Calculated properties

Within r2SCAN+rVV10, CeSe2S [#11] is found to have a mean Ce Bader volume of 18.4 Å^3, a mean Se Bader volume of 30.1 Å^3 and a mean S Bader volume of 26.0 Å^3. ZnSe3O9 [#9] was studied in r2SCAN, where its mean Zn Bader volume equals 8.9 Å^3, its mean Se Bader volume equals 11.4 Å^3 and its mean O Bader volume equals 16.7 Å^3. YbNiGa2 [Cmcm] was studied in r2SCAN, where its mean Yb Bader volume equals 16.1 Å^3, its mean Ni Bader volume equals 15.8 Å^3 and its mean Ga Bader volume equals 18.4 Å^3. Bi8Zn3La4 [#121] was studied in r2SCAN+rVV10, where its mean La Bader volume equals 24.2 Å^3, its mean Zn Bader volume equals 18.0 Å^3 and its mean Bi Bader volume equals 35.7 Å^3.